GGA-PBEsol run on SrMg3Ga in Cmcm (remark: doubtful: the cell and its end members may not have kept one structure) finished: energy of mixing from SrGa4 and SrMg4 in the I4/mmm structure = -57.44 meV/atom